formula  space group  observed  method  result
CsNa₂Pb₂Cl₇  I4/mmm  -  GGA-PBEsol  mass per unit volume 3.85 g/cc
Mn₅Co₈Ge₃  Pm3̄m  -  r²SCAN  mass per unit volume 8.71 g/cc; cohesive energy 4.33 eV atom⁻¹; electronic density of states at the Fermi level N(EF) 0.35 per eV per atom
Al(HF₂)F₂  C2/m  -  r²SCAN  mass per unit volume 2.66 g/cc; cohesive energy 4.68 eV atom⁻¹
ordered Fe₃In₀.₅Ga₀.₅Sn  R3m  -  r²SCAN  mass per unit volume 7.94 g/cc; signed distance to the hull of all other phases (positive above) 96 meV atom⁻¹; cohesive energy 3.93 eV atom⁻¹; electronic density of states at the Fermi level N(EF) 0.45 per eV per atom
ThCoH₃  Cmcm  -  GGA-PBEsol  mass per unit volume 9.71 g/cc; electronic density of states at the Fermi level N(EF) 0.35 per eV per atom
LaYCI₂  R3m  -  BEEF-vdW  mass per unit volume 5.29 g/cc
Na2Au3Zn14  R-3m  -  r²SCAN  mass per unit volume 8.28 g/cc; signed distance to the hull of all other phases (positive above) 23 meV atom⁻¹; cohesive energy 1.87 eV atom⁻¹; electronic density of states at the Fermi level N(EF) 0.26 per eV per atom
NaNO3  P63/m  NaNO3 (R-3c): cohesive energy = 1795.4 kJ/mol (298 K); NaNO3 (soda niter, R-3c): density = 2.27 g/cm³  r²SCAN  mass per unit volume 2.18 g/cc; cohesive energy 3.83 eV atom⁻¹
Li₂Yb₈O₉  R3̄m  -  r²SCAN  mass per unit volume 10.55 g/cc; signed distance to the hull of all other phases (positive above) 18 meV atom⁻¹; cohesive energy 5.33 eV atom⁻¹
cesium uranyl bromide  P2₁/c  -  r²SCAN  mass per unit volume 4.55 g/cc; signed distance to the hull of all other phases (positive above) -70 meV atom⁻¹; cohesive energy 4.29 eV atom⁻¹
Fe4OsRh3  Im-3m  -  r²SCAN  mass per unit volume 11.15 g/cc; cohesive energy 5.49 eV atom⁻¹; electronic density of states at the Fermi level N(EF) 0.522 per eV per atom
Rb3CdInCl6  R-3c  -  r2SCAN+rVV10  mass per unit volume 3.46 g/cc; signed distance to the hull of all other phases (positive above) 20 meV atom⁻¹; cohesive energy 3.15 eV atom⁻¹